First-principles data

RPBE run on trigonal BeZnSeTe (space group P3m1, No. 156), Li-for-Be substitution (Li_Be), on 1 of 9 sublattice sites (remark: doubtful) finished: net μ_spin per cell = 0.462 μB, largest atomic spin magnetic moment = 0.071 μB
PBE+D3(BJ) run on trigonal HfSnS4 (space group P3m1, No. 156), As-for-S substitution (As_S) (site 1 of 4), on 1 of 16 sublattice sites (remark: doubtful: the moment doesn't fit the electron count, so bands are partly filled on this k-mesh) finished: net μ_spin per cell = 0.569 μB, largest atomic spin magnetic moment = 0.093 μB
PBEsol run on monoclinic In2Ga3PAs4 (space group Cm, No. 8), neutral As-on-In antisite (As_In) (next to 1 As and 3 P), 30 atoms per supercell (remark: doubtful) finished: net μ_spin per cell = 0.222 μB, largest atomic spin magnetic moment = 0.032 μB
PBEsol run on monoclinic NbVO5 (space group Cc, No. 9), N-for-O substitution (N_O) (site 3 of 5), with 10% nitrogen finished: net μ_spin per cell = 1 μB, largest atomic spin magnetic moment = 0.508 μB